Relaxed structures from a DFT study of these cases:
- an O vacancy with added H near the interface of Hf0.5Zr0.5O2/SiO2 on Si(001)
- an O vacancy near the interface of Hf0.5Zr0.5O2/SiO2 on Si(001)

They can include metastable forms and reference structures, such as a clean host or a free molecule. Learned potentials proposed many of the starting structures, and made any amorphous part.

A periodic cell (H4Hf17O130Si122Zr16), relaxed in r2SCAN:
289
Lattice="10.8885 0 0 0 10.8885 0 1.0861 -0.355 38.0228" pbc="T T T"
O 2.856 2.713 0.136
O 8.322 8.095 0.204
Si 4.025 3.848 0.289
Si 9.457 9.259 0.271
Si 1.587 1.722 0.407
Si 2.002 7.037 0.372
Si 4.108 9.372 0.42
Si 7.202 6.956 0.504
Si 7.506 1.789 0.562
Si 9.182 3.564 0.602
Si 0.243 8.134 1.542
Si 2.824 0.036 1.608
Si 8.476 0.008 1.714
Si 5.672 2.769 1.652
Si 3.02 5.449 1.722
Si 5.634 8.178 1.749
Si 8.31 5.366 1.8
Si 0.101 2.746 1.853
Si 4.273 1.358 2.974
Si 9.79 6.774 2.999
Si 1.535 9.512 3
Si 1.561 4.136 3.074
Si 4.343 6.782 3.131
Si 7.036 9.553 3.052
Si 9.784 1.274 3.194
Si 6.93 4.081 3.163
Si 5.63 0.005 4.387
Si 2.932 2.715 4.379
Si 8.351 2.682 4.446
Si 0.216 5.466 4.445
Si 8.408 8.143 4.372
Si 2.915 8.166 4.39
Si 5.647 5.443 4.538
Si 0.258 10.813 4.495
Si 1.612 1.345 5.792
Si 6.985 1.334 5.789
Si 4.257 4.053 5.809
Si 9.739 4.064 5.782
Si 1.575 6.817 5.788
Si 7.064 6.81 5.809
Si 4.29 9.516 5.769
Si 9.741 9.469 5.801
Si 8.367 -0.035 7.122
Si 0.22 2.698 7.14
Si 5.643 2.7 7.147
Si 2.914 5.44 7.144
Si 5.668 8.162 7.145
Si 2.956 -0.011 7.166
Si 8.398 5.42 7.17
Si 0.211 8.128 7.171
Si 4.321 1.346 8.534
Si 9.725 1.325 8.485
Si 7.011 4.048 8.508
Si 1.57 4.079 8.507
Si 4.303 6.774 8.499
Si 9.755 6.771 8.547
Si 1.577 9.496 8.507
Si 7.036 9.512 8.517
Si 11.065 -0.056 9.842
Si 5.703 -0.006 9.882
Si 2.962 2.744 9.855
Si 8.361 2.67 9.866
Si 5.656 5.406 9.87
Si 11.102 5.4 9.904
Si 2.957 8.143 9.863
Si 8.379 8.137 9.889
Si 1.567 1.341 11.098
Si 9.699 4.031 11.227
Si 1.596 6.78 11.228
Si 7.006 6.765 11.231
Si 4.36 9.5 11.203
Si 7.04 1.326 11.306
Si 4.334 4.06 11.288
Si 9.717 9.498 11.28
Si 2.974 0.042 12.422
Si 11.076 2.606 12.483
Si 8.338 5.399 12.6
Si 2.978 5.468 12.612
Si 5.696 8.141 12.619
Si 11.117 8.127 12.59
Si 8.344 -0.075 12.712
Si 5.695 2.692 12.691
Si 1.56 3.999 13.748
Si 1.682 9.552 13.764
Si 9.739 6.757 13.933
Si 4.294 1.264 13.952
Si 9.794 1.264 13.982
Si 4.288 6.867 14.03
Si 7.027 4.07 14.095
Si 7.008 9.437 14.147
Si 2.655 2.471 15.108
Si 10.957 5.144 15.091
Si 0.59 0.122 15.203
Si 3.308 8.693 15.206
Si 8.752 2.912 15.261
Si 5.105 10.342 15.251
Si 5.854 5.742 15.354
Si 8.247 7.809 15.438
O 1.575 1.355 15.608
O 9.88 4.035 15.712
O 7.072 6.737 15.819
H 0.88 5.795 16.141
O 3.087 3.201 16.495
O 8.232 2.158 16.623
O 11.318 10.217 16.634
H 5.384 -0.126 16.655
O 5.038 5.434 16.739
O 2.522 8.498 16.664
O 8.98 8.142 16.881
Si 1.407 9.287 17.556
O 6.504 3.643 17.811
O 10.044 5.93 17.877
Si 2.562 3.333 18.022
Si 7.855 2.788 18.071
O 1.064 3.998 18.057
Si 5.291 4.665 18.135
Si 9.826 7.513 18.122
O 11.269 8.246 18.268
O 9.212 3.548 18.574
Si 10.513 4.556 18.631
O 2.465 1.89 18.727
O 3.839 4.134 18.681
O 2.251 10.141 18.66
O 7.328 1.697 19.125
O 5.934 5.606 19.288
O 8.986 7.717 19.529
Si 2.092 0.588 19.589
O 11.38 0.601 19.913
O 6.322 10.23 19.985
O 8.885 -0.026 20.128
O 10.778 4.929 20.162
Si 7.377 0.568 20.261
Si 10.299 -0.109 20.833
Si 6.357 5.394 20.834
O 2.912 0.591 20.976
Si 9.202 8.112 21.079
O 10.479 9.14 21.124
O 7.839 4.915 21.246
Hf 5.888 8.984 21.42
O 5.28 4.343 21.485
O 6.261 6.9 21.459
O 3.203 5.911 21.693
O 7.199 1.11 21.758
Zr 9.849 4.64 21.854
O 4.027 8.413 21.917
O 7.903 8.764 21.882
O 9.494 6.897 22.12
O 10.158 2.785 22.21
O 2.884 3.262 22.219
Si 3.877 4.531 22.234
O 1.456 7.85 22.229
O 10.529 0.223 22.397
Si 2.932 7.327 22.419
O 5.203 10.508 22.668
Hf 3.208 1.174 22.865
O 11.409 5.099 23.195
Zr 7.628 6.771 23.255
Zr 11.532 9.374 23.276
O 2.46 10.098 23.43
Hf 6.526 0.978 23.649
O 1.548 1.869 23.693
O 4.916 2.142 23.669
O 6.478 5.208 23.811
Hf 10.352 1.727 23.865
O 3.812 4.785 23.877
O 8.884 5.019 23.937
O 5.862 7.785 23.976
O 8.318 2.098 24.076
O 3.294 7.351 24.09
Hf 1.835 3.908 24.173
Zr 4.393 9.335 24.22
O 10.678 -0.147 24.808
Zr 10.428 6.127 24.807
O 8.682 7.557 24.811
O 11.448 7.953 24.767
O 6.271 10.229 24.915
Zr 7.509 3.763 25.01
Hf 5.038 6.092 24.979
O 3.744 0.458 25.153
O 10.972 3.227 25.243
O 1.382 5.574 25.576
O 6.539 1.76 25.676
O 2.686 3.119 25.898
O 5.599 4.185 25.869
Zr 4.57 2.367 26.016
Hf 2.139 7.406 26.076
O 3.71 8.85 26.121
O 6.672 6.388 26.349
O 3.775 6.138 26.552
O 8.626 9.821 26.591
O 9.743 6.092 26.679
Zr 6.803 -0.186 26.826
Hf 8.276 7.668 26.834
Hf 10.519 10.568 26.811
O 1.47 0.908 26.948
O 7.983 3.827 26.935
O 1.239 9.212 26.951
Zr 3.001 10.552 26.999
O 9.937 1.598 27.092
Hf 0.894 2.842 27.142
O 4.759 0.796 27.47
O 6.503 8.845 27.646
Zr 6.453 4.96 27.867
O 1.873 6.969 28.122
O 4.955 3.414 28.152
O 9.897 7.979 28.162
O 7.342 1.148 28.271
O 10.382 4.02 28.259
O 2.26 3.797 28.367
Hf 8.865 2.599 28.455
Zr 3.262 5.561 28.527
O 7.951 6.219 28.593
Hf 9.886 5.938 28.85
O 5.164 6.368 28.917
O 10.573 10.422 28.93
O 2.742 9.766 28.977
Zr 11.646 8.6 29.07
Zr 5.641 1.836 29.286
O 0.863 1.945 29.448
O 7.235 3.518 29.457
Hf 5.754 8.313 29.461
O 5.433 10.486 29.778
O 3.72 1.53 29.948
O 11.05 6.976 30.212
Hf 2.334 2.98 30.272
O 9.215 1.964 30.353
O 2.944 5.093 30.435
O 7.341 8.179 30.48
Hf 3.614 10.395 30.605
Zr 10.848 0.558 30.668
O 9.495 4.741 30.809
O 4.387 8.476 30.957
O 11.719 9.418 30.992
O 5.786 2.593 31.318
Zr 7.87 3.306 31.481
O 1.954 0.902 31.678
O 1.01 3.75 31.689
Si 10.534 4.554 32.024
Si 7.673 8.447 32.037
O 3.431 3.375 32.187
O 7.054 5.021 32.161
Hf 11.125 7.904 32.234
O 2.362 7.249 32.328
O 9.136 7.9 32.312
O 9.838 0.189 32.388
O 7.431 10.009 32.352
Zr 2.472 5.211 32.541
Si 4.792 2.638 32.61
O 7.729 1.756 32.711
O 11.18 5.854 32.72
O 3.196 9.87 32.764
O 6.468 7.661 32.89
Si 8.352 0.301 33.001
O 4.264 1.137 32.978
O 4.707 5.989 33.044
Hf 4.028 7.984 33.033
Si 2.74 0.511 33.068
O 9.737 3.622 33.132
Si 6.351 6.001 33.201
O 5.409 3.36 33.938
O 11.176 8.749 34.029
O 1.917 0.802 34.391
O 2.407 5.238 34.502
O 8.192 0.092 34.618
O 7.162 5.871 34.61
Si 9.961 3.46 34.792
O 3.382 7.656 34.895
O 11.486 2.902 35.139
O 8.768 2.527 35.322
O 9.239 7.488 35.34
O 3.459 2.577 35.415
O 9.618 4.931 35.356
Si 1.935 1.978 35.52
Si 5.085 2.837 35.465
Si 2.42 6.49 35.529
Si 10.734 8.162 35.457
Si 7.779 1.272 35.642
O 6.17 1.611 35.617
Si 8.47 6.078 35.565
O 11.801 7.005 35.83
O 5.416 3.839 36.711
O 10.789 9.244 36.699
O 1.85 1.283 36.984
O 2.861 5.904 36.981
O 8.145 0.801 37.134
O 7.861 5.993 37.069
H 5.849 9.586 37.235
H 10.752 3.633 37.295
O 4.115 7.879 37.964
